DFT results

orthorhombic platinic bromide [Fdd2, orthorhombic] by HSE06 -> calculated lowest direct bandgap 0.73 eV
BaIn2Se4 [Cccm] by GGA-PBE -> total magnetic moment per atom 0.00 μ_B/atom
tetragonal Rb$_{5}$Nb$_{4}$VO$_{15}$ [P4, tetragonal] by r²SCAN+rVV10 -> shear modulus μ 27 GPa, Young's modulus 70 GPa
tetragonal Li$_{8}$CuO$_{4}$(O$_{2}$)$_{3}$ [P4/mmm, tetragonal] by GGA-PBE -> ΔH$_{f}$ -1.11 eV per atom
orthorhombic cobalt manganite [Fddd, orthorhombic] by r²SCAN+U -> ΔH$_{f}$ -1.84 eV per atom
ErIrPtSi2 [P4/nmm] by GGA-PBE -> ΔH$_{f}$ -1.03 eV per atom
CaReO3 [Pnma], element: Re by PBEsol+U+V -> mean Hubbard parameter U from linear-response calculations 4.22 eV, average intersite interaction V with the ligands from linear-response theory 1.18 eV, d-orbital contribution to the valence band maximum from PBEsol+U+V 45 %
orthorhombic cobalt dichloride [Cmce, orthorhombic] by GGA-PBE -> site magnetic moment (max.) 2.51 μB, magnetization 0.00 T, energy of the lowest non-ferromagnetic order relative to the ferromagnetic state 0.0 meV per magnetic atom; vs observed: CoCl2 (rhombohedral, R-3m): ordered moment 3.1 μB (for Co, neutron diffraction)
cubic chromic fluoride [Pm$\bar{3}$m, cubic] by GGA-PBE -> total magnetic moment per atom 0.00 μ_B/atom
tetragonal PdCu$_{4}$ [P4$_{2}$/m, tetragonal] by r²SCAN -> average energy of the filled Cu d states -2.71 eV
monoclinic rubidium hydroxide [P2$_{1}$/m, monoclinic] by r²SCAN -> average volume per atom 16.8 Å3/atom
orthorhombic TlHg$_{3}$O$_{2}$F$_{3}$ [Cmc2$_{1}$, orthorhombic] by r²SCAN+rVV10 -> total magnetic moment per atom 0.00 μ_B/atom